Calculated properties

PW6B95-D3(BJ) on a saddle from the learned potential OrbMol-v2 gives the gas-phase reaction of Ru(C₆H₆) with HF giving the oxidative-addition product RuH(C₆H₆)F (remark: not checked against measurements; DFT didn't confirm this saddle) a transition-state electronic energy relative to the separated reactants (singlet path) of 42.8 kJ/mol.

PW6B95-D3(BJ) on a saddle from the learned potential OrbMol-v2 predicts that the bimolecular gas-phase exchange WO₂Cl₂ + Al(C₂H₅)₃ → WO₂(C₂H₅)Cl + Al(C₂H₅)₂Cl (remark: not checked against measurements; DFT didn't confirm this saddle) has a transition-state electronic energy relative to the separated reactants (singlet path) of -67.0 kJ/mol.

PBE0-D3(BJ) on a saddle from the learned potential OrbMol-v2 gives the bimolecular gas-phase exchange PtF₆ + AlI₃ → PtF₅I + AlFI₂ (remark: not checked against measurements; DFT didn't confirm this saddle; strong spin-orbit coupling is left out) a transition-state electronic energy relative to the separated reactants (triplet path) of -203.6 kJ/mol.

r2SCAN-D4 on a saddle from the learned potential OrbMol-v2 predicts that the gas-phase protolysis Co(EtCp)2 + HCl → Co(EtCp)Cl + EtCpH (EtCpH: 1-ethylcyclopentadiene) (remark: not checked against measurements; DFT didn't confirm this saddle) has a transition-state electronic energy relative to the separated reactants (doublet path, step 1 of 2) of 33.5 kJ/mol.

ωB97M-V on a saddle from the learned potential OrbMol-v2 predicts that the gas-phase ligand exchange TiH(N(CH3)2)2Cl + SiH4 → TiH2(N(CH3)2)2 + SiH3Cl (remark: not checked against measurements; DFT didn't confirm this saddle) has a transition-state electronic energy relative to the separated reactants (singlet path, step 2 of 2) of 103.8 kJ/mol.